Calculated properties

gaseous OsS, name: osmium monosulfide by PBE0-D3(BJ)//ωB97X-D3(BJ) (remark: not checked against measurements) -> IE_v 8.19 eV
gaseous WO2(OH), name: hydroxodioxotungsten by CCSD(T)//ωB97X-D3(BJ) (remark: not checked against measurements) -> IE_v 9.60 eV, ionization energy (adiabatic) 9.06 eV, vertical electron affinity EA_v 1.98 eV, EA (adiabatic) 2.22 eV, vertical photodetachment energy of the anion 2.30 eV
gaseous Ir(C5Me5), name: (pentamethylcyclopentadienyl)iridium by ωB97M-V//ωB97X-D3(BJ) (remark: not checked against measurements; a ground state's spin is unsure) -> IE_v 5.78 eV, ionization energy (adiabatic) 5.66 eV, vertical electron affinity EA_v 0.74 eV, EA (adiabatic) 0.89 eV
gaseous PtBr3, name: platinum tribromide by B2GP-PLYP-D3(BJ)//ωB97X-D3(BJ) (remark: not checked against measurements) -> IE_v 9.80 eV, ionization energy (adiabatic) 9.50 eV, vertical electron affinity EA_v 3.84 eV, EA (adiabatic) 3.98 eV, vertical photodetachment energy of the anion 4.08 eV
gaseous PMe3, name: trimethylphosphine by r2SCAN-D4//ωB97X-D3(BJ) (remark: this method's mean absolute error is over its lab check's limit) -> IE_v 8.29 eV
gaseous Mo(NtBu)2(NH2), name: amidobis(tert-butylimido)molybdenum by PBE0-D3(BJ)//ωB97X-D3(BJ) (remark: not checked against measurements) -> IE_v 7.03 eV, ionization energy (adiabatic) 6.54 eV, vertical electron affinity EA_v 0.76 eV, EA (adiabatic) 0.98 eV, vertical photodetachment energy of the anion 0.97 eV
gaseous Mo(NtBu)F2, name: (tert-butylimido)difluoromolybdenum by PBE0-D3(BJ)//ωB97X-D3(BJ) (remark: not checked against measurements) -> IE_v 8.38 eV, ionization energy (adiabatic) 7.84 eV, vertical electron affinity EA_v 1.01 eV, EA (adiabatic) 1.09 eV, vertical photodetachment energy of the anion 1.15 eV
gaseous Mg(NH2)(OiPr), name: amido(isopropoxo)magnesium by CCSD(T)//ωB97X-D3(BJ) (remark: not checked against measurements) -> IE_v 8.90 eV, ionization energy (adiabatic) 8.63 eV, EA (adiabatic) 0.35 eV, vertical photodetachment energy of the anion 0.98 eV